formula	space group	system	method	result
TlCu(SO4)(OH)	P2_1/m	-	r2SCAN+U+rVV10	mean Bader charge on thallium atoms 0.84 e; mean Bader charge on copper atoms 1.31 e; mean Bader charge on hydrogen atoms 0.62 e; mean Bader charge on sulfur atoms 4.03 e; mean Bader charge on oxygen atoms -1.36 e
Y-Ru-Ga compound Y2RuGa6	P-3m1	-	r²SCAN	electric field gradient V_zz at Ga -6.05 ×10²¹ V/m²; η_Q(Ga) 0.38; absolute value of the nuclear quadrupole coupling constant of gallium 25.0 MHz; max. NQR freq. (Ga) 12.8 MHz
NiRhB (nickel rhodium boride)	C2/m	-	r²SCAN	Ni 3d PDOS per atom integrated over occupied states 8.8; centre of gravity of the occupied Ni 3d states with respect to the Fermi energy -2.01 eV; Rh 4d PDOS per atom integrated over occupied states 8.2; centre of gravity of the occupied Rh 4d states with respect to the Fermi energy -3.21 eV; B 2p PDOS per atom integrated over occupied states 2.5; centre of gravity of the occupied B 2p states with respect to the Fermi energy -5.19 eV
Mg4Pt15In	P4/mmm	-	r²SCAN	volume 15.4 Å^3/atom
TaNi4Au	F-43m	-	r²SCAN	electric field gradient V_zz at Ta 0.00 ×10²¹ V/m²; electric field gradient V_zz at Ni -3.53 ×10²¹ V/m²; η_Q(Ni) 0.00; absolute value of the nuclear quadrupole coupling constant of nickel 13.8 MHz; max. NQR freq. (Ni) 6.92 MHz; electric field gradient V_zz at Au 0.00 ×10²¹ V/m²
RbTlIn2Br8 (rubidium thallium indium bromide)	I-4	-	r2SCAN+rVV10	heat of formation -1.16 eV per atom
Sc3O3Se	R-3	-	r²SCAN	theoretical band-gap energy 0.27 eV
gamma-titanium aluminide	-	-	r²SCAN	real permittivity ε′ at 633 nm 0.78; imaginary part of the relative permittivity at 633 nm 18
Lu2MgFeO6	P-1	-	HSE	theoretical band-gap energy 2.23 eV
La4BiSbTe2	P2/m	-	r2SCAN+rVV10	mean La Bader volume 24.8 Å3; mean Bi Bader volume 45.7 Å3; mean Sb Bader volume 44.6 Å3; mean Te Bader volume 44.0 Å3
Ba2Nb2O7 (barium niobium oxide)	Cmc2_1	-	r²SCAN	a-axis electron effective mass 0.75 m0; effective electron mass in the c direction 3.3 m0; effective mass of electrons along the crystallographic b axis 7.2 m0
Ti2Pd2AlSb	I-42d	121Sb Mössbauer spectrum	r²SCAN	antimony isomer shift referenced to InSb 2.17 mm/s; quadrupolar coupling constant at the Sb nucleus -0.51 mm/s; electric field gradient V_zz at Sb 1.17 ×10²¹ V/m²; η_Q(Sb) 0.00
Zn4P6N12Se	I-43m	-	r²SCAN	electron effective mass 0.82 m0
Sc3Ni8Ag	R3m	-	r²SCAN	mean Sc Bader volume 10.4 Å3; mean Ni Bader volume 13.7 Å3; mean Ag Bader volume 17.3 Å3
PrIrGe (praseodymium iridium germanide)	Pnma	-	r²SCAN	real permittivity ε′ at 633 nm 6.3; imaginary part of the relative permittivity at 633 nm 15
Ag-Zn compound Ag2Zn5	R-3m	-	r²SCAN	electric field gradient V_zz at Ag 0.48 ×10²¹ V/m²; η_Q(Ag) 0.00